Calculations on theta-Al<sub>2</sub>O<sub>3</sub> with DFT (PBE) (remark: doubtful: it includes the strain energy of another functional's geometry) yield a formation energy of -2.93 eV/atom. When Al2O3 (α, R-3c) is measured, the formation enthalpy is -1675.7 kJ/mol.
Calculations on the (001) surface of SeS (P4/mmm) (11.0 Å film) with PW91 (remark: doubtful: it includes the strain energy of another functional's geometry) yield a surface energy of 0.07 J/m2.
Calculations on the (100) surface of CuBiSCl2 (Cmcm) (6.0 Å film) with r2SCAN+D3(BJ) yield an ionization energy of 6.00 eV.
Calculations on the (11-20) surface of delta′-NbN (P63/mmc) (6.0 Å film) with DFT (PBE) yield a mean distance to the nearest neighbour of 2.077 Å, a distance between the film's outermost nuclei of 4.393 Å and a shortest distance between two atoms of 2.016 Å.
Calculations on a C atom occupying a N lattice site (site 3 of 8) in monoclinic Ge<sub>2</sub>SiN<sub>4</sub> (Pm) (1 of 16 replaced) with DFT (PBE) yield a net spin moment of the cell of 1 μB and a largest spin moment on one atom of 0.243 μB.
With DFT-LDA, we obtain for the (110) surface of HfZrN2 (P4/mmm) (6.8 Å film) (remark: doubtful: it includes the strain energy of another functional's geometry) a surface energy of 1.98 J/m2.
With DFT (PBE), we obtain for a Ta atom occupying a Mo lattice site in tetragonal CaMoO<sub>4</sub> (I4<sub>1</sub>/a) (25% Ta substitution) (remark: doubtful) a net spin moment of the cell of 0.000 μB and a largest spin moment on one atom of 0.000 μB.
Calculations on NiAl5 (Cmmm) with EAM (force field) yield a volume of 14.6 Å³/atom.
With MACE-MPA-0 (machine-learned potential), we obtain for hexagonal ordered Sr<sub>0.5</sub>Ca<sub>0.5</sub>Mg<sub>2</sub> (P6<sub>3</sub>mc) a transverse speed of sound in a polycrystal of 2.856 km/s and an elastic Debye temperature of 304.1 K.
With revPBE+D3(BJ), we obtain for neutral Ga on the Se site (site 1 of 2) in 3R-GaSe (+2% biaxial (0001) strain, 28-atom supercell, Se-rich conditions) (remark: doubtful: it includes the strain energy of another functional's geometry) a formation energy of 4.05 eV.
Calculations on cubic ordered Ni<sub>2</sub>Si<sub>0.5</sub>Ge<sub>0.5</sub>O<sub>4</sub> (F-43m) with rigid-ion Morse (force field) yield a bulk modulus of 192 GPa.
With DFT (PBEsol), we obtain for rhombohedral BiSb (R3m) a lattice constant a of 4.429 Å, a lattice constant c of 11.36 Å, a density of 8.543 g/cm³, a mean distance to the nearest neighbour of 2.999 Å and a shortest distance between two atoms of 2.999 Å. Experiment gives BiSb (R-3m) a density of 8.392 g/cm³ (284.15 K, specific gravity of Bi-Sb alloy).
Calculations on a neutral Cr vacancy in cubic MnCr<sub>2</sub>O<sub>4</sub> (F-43m) (28-atom supercell) with r2SCAN meta-GGA yield a net spin moment of the cell of 18 μB and a largest spin moment on one atom of 3.903 μB.
Calculations on Ru2PtNi (P4mm) with MACE-MPA-0 (machine-learned potential) yield a shear modulus (Hill average) of 126.5 GPa, a Young's modulus (Hill average) of 320.4 GPa, an elastic constant C11 of 442.6 GPa, an elastic constant C12 of 107.6 GPa, an elastic constant C13 of 165.9 GPa and an elastic constant C33 of 309.7 GPa.
Calculations on a sheet of SbNbN2Cl2 (R3m) (1 layer) with SevenNet-0+D3(BJ) (machine-learned potential) yield a formation energy of -0.61 eV/atom.
Calculations on a neutral Mg vacancy in rhombohedral MgSc (R-3m) (32-atom supercell) with DFT (PBE) yield a density of states within about 0.4 eV of the Fermi level of 1.164 states/eV per atom.